transition-state theory on optB88-vdW//r2SCAN+rVV10 gives the reaction Ru(tmm)(CO)3 → Ru(tmm)(CO)2* + CO (Ru(tmm)(CO)3 = tricarbonyl(trimethylenemethane)ruthenium) at a full inhibitor layer of butanal (bound by butanal → C4H8O*; 0.9 per nm²) on amorphous Si3N4 with 4.3 NH2 and 4.3 NH per 100 Å² of surface (1.16 nm² surface unit cell, gas-phase pressure of 10 Pa) (remark: not checked against measurements; its edge-sharing tetrahedra may be unusually reactive; one patch of a glass that a learned potential made; the slab has a lower form; with estimated vibrations) an E_A (Arrhenius) for volatile product desorption at 250 °C of 0.34 eV and a log10 of the rate coefficient for desorption of the gaseous product in s⁻¹ at 250 °C of 11.0.
transition-state theory on r2SCAN+rVV10 predicts that the reaction Ru(tmm)(CO)3 → C7H5O3Ru* + H* (by C-H scission, and then H2O leaves to the gas; Ru(tmm)(CO)3 = tricarbonyl(trimethylenemethane)ruthenium) at a full inhibitor layer of acetylacetone (enol) (bound by Hacac + OH* → C5H7O2* + H2O; 2.8 per nm²), less one molecule per cell, on Co native oxide surface model: wurtzite CoO(0001), 5.7 OH/nm², all bridging (1.40 nm² surface unit cell, gas-phase pressure of 10 Pa) (remark: not checked against measurements; other bonds change too; with estimated vibrations) has an E_A (Arrhenius) for volatile product desorption at 250 °C of 0.82 eV, a log10 of the pre-exponential of the product desorption step in s⁻¹ at 250 °C of 16.8 and a log10 of the rate coefficient for desorption of the gaseous product in s⁻¹ at 250 °C of 8.9.
transition-state theory on r2SCAN+rVV10 gives the reaction C2H5S* + H2 → EtSH + H* at a full inhibitor layer of ethanethiol (bound by EtSH → C2H5S* + ½ H2; 6.1 per nm²) on bare Cu(111) (1.48 nm² cell, gas at 10 Pa) (remark: this method missed its lab check on layers' densities and losses) an E_A (Arrhenius) for volatile product desorption at 250 °C of 0.60 eV, a log10 of the pre-exponential of the product desorption step in s⁻¹ at 250 °C of 16.7 and a log10 of the rate coefficient for desorption of the gaseous product in s⁻¹ at 250 °C of 10.9.
transition-state theory on optB88-vdW//r2SCAN+rVV10 gives the reaction C2H3O2* + H2O → AcOH + OH* at a full inhibitor layer of acetic acid (bound by AcOH + OH* → C2H3O2* + H2O; 3.4 per nm²) on amorphous SiO2 with 4.1 OH/nm² (1.45 nm² surface unit cell, gas-phase pressure of 10 Pa) (remark: r2SCAN+rVV10 missed its lab check on layers' densities and losses; one patch of a glass that a learned potential made; the slab has a lower form) an E_A (Arrhenius) for volatile product desorption at 250 °C of 0.66 eV and a log10 of the rate coefficient for desorption of the gaseous product in s⁻¹ at 250 °C of 10.0.
transition-state theory on r2SCAN+rVV10 gives the reaction C3H9OSi* + H* → C3H10OSi at a full inhibitor layer of (dimethylamino)trimethylsilane (bound by SiMe3(NMe2) + H* → SiC3H9* + C2H7N; 2.8 per nm²) on model native oxide of Cu: Cu2O(100), bridging OH coverage 5.6 per nm² (in-plane cell area 1.43 nm²) (remark: this method missed its lab check on layers' densities and losses; with estimated vibrations) an E_A (Arrhenius) for volatile product desorption at 250 °C of 1.07 eV, a log10 of the pre-exponential of the product desorption step in s⁻¹ at 250 °C of 18.2 and a log10 of the rate coefficient for desorption of the gaseous product in s⁻¹ at 250 °C of 7.9.
transition-state theory on HSE06-D3(BJ)//r2SCAN+rVV10 gives the reaction OH* + iPrOH → OiPr* + H2O (iPrOH = isopropanol) on amorphous Al2O3 with 7.2 OH/nm² (1.11 nm² surface unit cell, gas-phase pressure of 10 Pa) (remark: not checked against measurements; one patch of a glass that a learned potential made; the slab has a lower form) an E_A (Arrhenius) for volatile product desorption at 250 °C of 0.48 eV and a log10 of the rate coefficient for desorption of the gaseous product in s⁻¹ at 250 °C of 11.4.
transition-state theory on rev-vdW-DF2//r2SCAN+rVV10 predicts that the reaction C6H6N* + H2 → aniline + H* at a full inhibitor layer of aniline (bound by aniline → C6H6N* + ½ H2; 2.0 per nm²) on bare (110) face of tungsten (1.48 nm² surface unit cell, gas-phase pressure of 10 Pa) (remark: r2SCAN+rVV10 missed its lab check on layers' densities and losses) has an E_A (Arrhenius) for volatile product desorption at 250 °C of 2.81 eV and a log10 of the rate coefficient for desorption of the gaseous product in s⁻¹ at 250 °C of -6.8.
transition-state theory on r2SCAN+rVV10 gives the reaction C4H10O3P* + H2 → BuPO3H2 + H* at a full inhibitor layer of butylphosphonic acid (bound by BuPO3H2 → PC4H10O3* + ½ H2; 5.7 per nm²) on bare (0001) face of ruthenium (1.57 nm² surface unit cell, gas-phase pressure of 10 Pa) (remark: this method missed its lab check on layers' densities and losses; other bonds change too) an E_A (Arrhenius) for volatile product desorption at 250 °C of 1.04 eV, a log10 of the pre-exponential of the product desorption step in s⁻¹ at 250 °C of 21.9 and a log10 of the rate coefficient for desorption of the gaseous product in s⁻¹ at 250 °C of 11.9.